First-principles data

Formula & Symmetry & Functional & Computed band gap [eV] \\
\hline
monoclinic SrVSbO$_{6}$ & Cm, #8 & DSH & 4.62 \\